When Cu on Ge's site in diamond-cubic Ge in Fd-3m is calculated with DD-RSH-CAM, the Cu–Ge nearest-neighbour bond length for charge -1 is 2.29 angstrom, the Cu dopant offset from the lattice site at q = -1 is 0.03 angstrom, the Cu–Ge nearest-neighbour bond length for charge -2 is 2.29 angstrom and the Cu dopant offset from the lattice site at q = -2 is 0.05 angstrom. When Cu on Si's site in zinc-blende GeSi in F-43m is calculated with hybrid DFT (HSE06), the Cu–Ge nearest-neighbour bond length for charge -2 is 2.29 angstrom and the Cu dopant offset from the lattice site at q = -2 is 0.01 angstrom. When a copper interstitial defect (Cuᵢ) in Ge4 S1 Se3 in P1̄, #2 (ordered alloy) is calculated with DD-RSH-CAM, the Cu–Ge nearest-neighbour bond length for charge +1 is 2.39 angstrom.